Calculated properties

- TiNF* dissociation into TiF* and N* on the N/Ti-terminated TiN(100) surface: harmonic transition-state theory on optB88-vdW//rev-vdW-DF2 (remark: the same calculation in rev-vdW-DF2 missed its lab check on barriers) log10 of the forward rate constant in s⁻¹ (200 °C) -20.8, log10 of the forward rate constant in s⁻¹ (300 °C) -15.0, log10 of the forward rate constant in s⁻¹ (400 °C) -10.9, log10 of the backward rate constant in s⁻¹ (300 °C, per site at unit coverages) 11.0
- InMe3 adsorbed on a free monolayer of h-BN, coverage 0.74 per nm², intact: r2SCAN+rVV10 deformation energy of the surface 0.04 eV, deformation energy of the adsorbate 0.04 eV, interaction energy of the deformed adsorbate and surface -0.69 eV, nonlocal dispersion term of the adsorption energy -0.33 eV